Calculated properties

1. pristine molybdenum (110) substrate, surface Mo atom (bonded to 10 Mo, and to Br of the adsorbate; level with the adsorbate-free surface's top heavy atom; one of 9 alike) beside reacted SiBr4 (split into BrSi (on Mo) and 3 × Br (on Mo)), coverage 0.89 per nm²: r²SCAN+rVV10 (remark: other products may be lower) shortest bond length Mo-Mo 2.64 Å, longest bond length Mo-Mo 3.17 Å, bond length Mo-Br (to the adsorbate) 2.66 Å
2. bare rutile GeO2(110), ordered monolayer of the amine C18H39N (R-NH2 → RNH2*, R = octadecyl), 3.74 molecules per nm², 2 per cell: BEEF-vdW on rev-vdW-DF2 geometries (remark: this kind of calculation missed its lab check; sensitive to the slab's thickness; such changes were mostly too negative) change in work function on coating (the step in the vacuum level, with no band bending) -3.23 eV
3. the gas-phase dissociative ionization e⁻ + Al(MeCp)Me2 → Al(MeCp)Me + CH3⁺ + 2 e⁻: CCSD(T)//ωB97X-D3(BJ) (remark: not checked against measurements) thermochemical threshold energy at 0 K 13.10 eV
4. elementary step CH3C(CH2)O* + * → CH3C(CH)O* + H* on Pt(111): RPBE//rev-vdW-DF2 activation barrier from the adsorbed reactant 0.71 eV
5. reaction Zr(CH3NCH2)* → Zr* + CH3NCH2* on Al-terminated D023-ZrAl3(110): rev-vdW-DF2 (remark: this method missed its lab check) activation barrier from the adsorbed reactant 1.23 eV
6. surface reaction MoBr4_ad → MoBr3_ad + Br_ad on Si-terminated MoSi2(112) (tetragonal phase) in the presence of 7.3 coadsorbed H per nm², 1.24 nm² cell: harmonic transition-state theory on r²SCAN+rVV10//rev-vdW-DF2 (remark: the same calculation in rev-vdW-DF2 missed its lab check on clean surfaces' barriers; the surface itself rearranges; the layer rearranges into a higher form than its reference, and a lower one may exist; may be too fast, as any rise to the separated fragments isn't counted) log10 of the forward rate constant in s⁻¹ (200 °C) 11.8, log10 of the forward rate constant in s⁻¹ (300 °C) 11.9, log10 of the forward rate constant in s⁻¹ (400 °C) 12.0, log10 of the reaction probability per collision from the gas (300 °C, if the layer doesn't block it) 0.0
7. hydroxyl-terminated monoclinic HfO2(-111) with 2.3 terminal and 2.3 bridged OH per nm², band of the skeletal bend at Mo bonded to Cl and four O (mixed with the skeletal bend at Hf bonded to seven O; one mode per cell) at the reacting site before the step O-H* + O-MoO2Cl* → (O)2MoO2* + HCl (earlier: MoO2Cl2 binds at O-H and loses Cl as HCl), 1.3 nm² cell: DFT (PBEsol) (remark: such values missed their lab check in r2SCAN+rVV10; other bonds also changed, which the equation doesn't show; less sure, as it couples to atoms that were held) harmonic wavenumber 291 cm-1
8. rock-salt MgO, interstitial O (O_i), charge 0, D3d symmetry, local vibrational mode: the only one, mainly a stretch of O-O: PBEsol at r²SCAN's lattice (remark: its lab check passed, but had no case like this) harmonic wavenumber 1088 cm-1
9. HfF4(100) with one added HfF4 unit, reaction Hf* + 4 F* + 4 CH3OH(g) → Hf(OCH3)4(g) + 4 HF(g) at the added Hf atom (originally bonded to 6 F), 1.52 nm² cell: r²SCAN+rVV10 (remark: this method missed its lab check on which materials etch) overall reaction energy per atom removed 4.00 eV
10. elementary step Ir(CH2CHCHCH2)* + * → Ir(CH2CHCHCH)* + H* on Ir(100): RPBE//rev-vdW-DF2 (remark: this method puts whole depositions too far uphill) reaction energy (each species adsorbed separately) 0.03 eV
11. 3C-SiC:Se (F-43m, [Se] = 1.5×10²¹ cm⁻³, 3.12% of Si sites), periodic array of neutral dopants, at the undoped r2SCAN lattice, second-lowest competing form, site symmetry 3m: r2SCAN meta-GGA (remark: not checked against measurements) energy relative to the preferred form with site symmetry -43m 0.06 eV, mean nearest-neighbor distance of Se 2.072 Å, shortest nearest-neighbor distance of Se 1.949 Å, longest nearest-neighbor distance of Se 2.440 Å, displacement of Se from the lattice site 0.49 Å
12. N1 Ta1 (P-62m), Re at the Ta position (Re_Ta), the lowest of the inequivalent sites: PBEsol on r²SCAN geometries (remark: not checked against measurements; may not be converged with the cell's size) solution energy (against bulk Re and bulk Ta) 3.19 eV
13. single oxygen vacancy with an added NH unit near the amorphous Al2O3/amorphous InGaZnO4 heterointerface, 6.4 Å into the amorphous InGaZnO4 from interface 1: HISS (remark: one site in one model; shallow levels aren't counted; the passivant doesn't stay bonded at the defect; the defect moves or rebonds away from this site; includes a wider rearrangement of the stack; a more oxidized form may be more stable; its depth differs with its charge) stable charge with the Fermi level at the VBM of amorphous InGaZnO4 6 e
14. interstitially incorporated Ag in amorphous Zr2Al2O7, mean over cells' lowest sites: r²SCAN+rVV10 on r²SCAN geometries (remark: not checked against measurements; a learned potential made the glass) transition level above valence band (+2/+1) 0.53 eV
15. SiO2 (nitrided) on SiC (4H polytype, (11-20) plane), C atom (bonded to 1 H at 1.11 Å and 3 Si at 1.94 to 1.99 Å; bonded to the added H; 6.9 Å into the 4H-SiC from the other interface) at interstitial H (charge +1; 7.3 Å into the 4H-SiC from the interface) in a stack: HSE06 ΔSCF (remark: atoms' shifts narrowly missed their lab check; one small model of the interface) core-level C 1s binding-energy shift (relative to the same atom without the defect) 1.64 eV
16. pristine cobalt (0001) substrate, surface Co atom (bonded to 9 Co, and to C of the adsorbate; level with the adsorbate-free surface's top heavy atom; one of 2 alike) beside intact adsorbed Mo(C6H6)2, coverage 1.19 per nm²: r²SCAN on r²SCAN+rVV10 geometries (remark: partly dissociated, with a bond stretched by over 18%) Bader charge of Co (ground state) 0.05 e, Bader charge of Co (with the core hole, counting its charge) -0.06 e, local spin moment of Co (ground state) 1.81 μB, local spin moment of Co (with the core hole) 0.46 μB